Computed values

Formula & Case & Functional & Remark & Result \\
\hline
Si(111) surface capped with one H per outermost atom and then modified by adding HF at an areal density of 1.7 nm⁻² & recoil ejection of SiHF2 from the surface, entire SiHF$_2$ fragment knocked perpendicularly away from the surface, initially held by 1 Si–Si bond with its Si atom 0.65 Å lower than the highest atom, lateral cell area 1.15 nm², 0 K & r2SCAN+rVV10 on r2SCAN geometries & the same calculation in r2SCAN missed its lab check on differences between elements' cohesive energies & frozen-atom removal energy (to take neutral SiHF2 far away with every atom frozen) 3.15 eV \\
initially bare α-quartz SiO2(0001), closed by siloxane bridges, then modified (added HF: 0.7 per nm²) & recoil ejection of F from the surface, outermost F coordinated to 1 Si of the surface, kicked straight out along the normal, lateral cell area 1.44 nm², 0 K & r²SCAN & not checked against measurements & frozen-atom removal energy (to take neutral F far away with every atom frozen) 7.05 eV \\